Computed values

RhNiLaCa in Amm2 / DFT-r2SCAN / per-atom electron population of the occupied La(5d) states: 2.3 / centroid of the occupied La 5d PDOS (EF = 0): -2.04 eV / per-atom electron population of the occupied La(4f) states: 0.2 / centroid of the occupied La 4f PDOS (EF = 0): -1.59 eV / per-atom electron population of the occupied Ni(3d) states: 9.0 / centroid of the occupied Ni 3d PDOS (EF = 0): -1.35 eV
Al2CuSr2 in Immm / DFT-r2SCAN / per-atom electron population of the occupied Cu(3d) states: 9.8 / centroid of the occupied Cu 3d PDOS (EF = 0): -3.00 eV / per-atom electron population of the occupied Al(3p) states: 2.9 / centroid of the occupied Al 3p PDOS (EF = 0): -1.99 eV